First-principles data

With PBEsol, we obtain for Na3AgH4O4 (Cm) a mean atomic volume of 10.3 Å³ per atom.
With LDA, we obtain for 8H-zinc monosulfide (-3% (0001) biaxial strain, out-of-plane dimension fixed) an effective mass of electrons of 0.18 m_e. As measured, unstrained ZnS (phase not stated) has an electron mass of 0.27 m_e.
Calculations on a nanosheet of moly disulfide (+0.75% uniaxial strain along the shortest lattice vector) with revPBE yield an ionization potential of 5.80 eV.
Calculations on Rb3CdNi2F9 (P4/mmm) with PBE+U yield a unit-cell parameter a of 4.284 Å and a lattice constant c of 12.73 Å.
With r2SCAN, we obtain for NbMoC2 (Pmm2) (biaxially strained by +1% in the (001) plane) a mean atomic volume of 11.1 Å³ per atom.
With PET-OMat-S (machine-learned potential), we obtain for Pd2Co2GeSi (P-6m2) (remark: not the ground state) an elastic modulus C11 of 92.38 GPa, an elastic modulus C12 of 335.6 GPa, an elastic modulus C13 of 98.90 GPa, an elastic modulus C33 of 271.3 GPa and an elastic modulus C44 of 33.70 GPa.
Calculations on VMoSTe3 (P3m1) (fixed WMoSTe3 cell) with LDA yield a largest local spin magnetic moment μ_spin of 0.752 Bohr magnetons.
With PBEsol, we obtain for a sheet of Al2SeS (remark: doubtful) an electron affinity of 4.10 eV.
With PBEsol, we obtain for BaPd2PGe (P4mm) a bulk modulus of 88 GPa.
With rev-vdW-DF2, we obtain for Ca3SeTe2 (P-6m2) a lowest zone-center optical phonon frequency (negative if imaginary) of 59.08 cm⁻¹.
With PET-MAD-S 1.6 (machine-learned potential), we obtain for B20 cobalt monosilicide a polycrystalline longitudinal elastic wave velocity v_l of 7.358 km s⁻¹, a speed of sound (shear waves, polycrystal) of 4.175 km s⁻¹ and a Debye temperature Θ_D from the average sound velocity of 631.4 K. When CoSi (P213) is measured, the Debye temperature is 625 K (B20, from elastic constants).
With GLLB-SC, we obtain for Ga2B3N3P2 (Cm) (pressure: 5 GPa) an effective mass of electrons of 0.44 m_e.
Calculations on CaCu5 (P6/mmm) (biaxially strained by +1% in the (11-20) plane) with PET-OMat-S (machine-learned potential) yield an E_strained − E_unstrained of 1.369 meV atom⁻¹ and a mean in-plane stress (negative in compression) of 1.442 GPa.
With r2SCAN, we obtain for TiTaGe2Si2 (F222) (uniaxial [100] strain of -2.25%, laterally clamped) a D(E) averaged from about 0.2 eV below to about 0.2 eV above E_F of 0.257 states/eV per atom, an E_strained − E_unstrained of 8.731 meV atom⁻¹ and a tension-positive uniaxial stress of -8.332 GPa.
Calculations on Hf3Ge3Si6N16 (P1) with PBEsol yield a harmonic mean of the directional hole effective masses of 2.254 m_e.
With PBEsol, we obtain for HfTiO4 (P4/nbm) (-2.4% biaxial strain in the (001) plane) a mean atomic volume of 9.9 Å³ per atom.
Calculations on CsLuS2O8 (C2/m) (biaxially strained by +0.5% in the (100) plane) with r2SCAN (remark: doubtful) yield a harmonic mean of the directional hole effective masses of 3.663 m_e.
With vdW-DF-C09, we obtain for WSTe (P-6m2) (remark: doubtful: it includes the strain energy of another functional's geometry) an enthalpy of formation of -0.50 eV per atom.
With PBEsol+SOC, we obtain for aluminium (R-3m) a D(E) averaged from about 0.4 eV below to about 0.4 eV above E_F of 0.241 states/eV per atom.
Calculations on tetragonal diiron arsenide (biaxially strained by +0.75% in the (001) plane) with PBE yield a net magnetic moment μ of 1.11 μB per atom.
Calculations on GeSi3O8 (C2) (-2.4% biaxial strain in the (100) plane, other dimensions held) with HSE06@PBE yield a computed energy gap of 6.76 eV.
Calculations on gallium(III) antimonide (F-43m) (fixed InSb cell) with MACE-MPA-0 (machine-learned potential) yield a polycrystalline longitudinal elastic wave velocity v_l of 2.945 km s⁻¹, a speed of sound (shear waves, polycrystal) of 2.040 km s⁻¹ and a Debye temperature Θ_D from the average sound velocity of 199.8 K. In experiments on unstrained GaSb (F-43m), the longitudinal speed of sound is 4.3 km/s and the transverse speed of sound is 2.52 km/s. In experiments on unstrained GaSb (zincblende, F-43m), the Debye temperature is 266 K (300 K).
Calculations on Ge2SiC (Pmm2) (uniaxial strain ε = +1% along [010]) with PET-MAD-S 1.6 (machine-learned potential) (remark: doubtful: it relaxed to a cell whose proportions differ from the given one's by over 8%; without LO-TO splitting) yield a highest phonon wavenumber at q = 0 (without LO–TO splitting) of 659 cm⁻¹.
Calculations on In2GaAlSb4 (R3m) with PBEsol yield a mean atomic volume of 31.8 Å³ per atom.